Computed values

At the CHGNet 0.3.0 (machine-learned potential) level, Hg4S2TeSe (space group P-4m2) (+1.2% biaxial strain in the (110) plane) shows a V/N of 30.2 Å³ per atom.
According to DFT (r2SCAN), hafnium oxide (HfO2) (space group C2/m) (+1.6% (100) biaxial strain, out-of-plane dimension fixed) has an effective mass of electrons of 2.45 m_0.
At the DFT-PBEsol level, cobalt silicide (Co2Si) (space group Fm-3m) (remark: without LO-TO splitting) shows an ω_max(Γ) of 434 cm-1.
According to LAK, rubidium lanthanum nickel oxide (RbLaNiO3) (space group Imm2) (external pressure of 2 GPa) has a calculated Eg (direct) of 1.216 eV.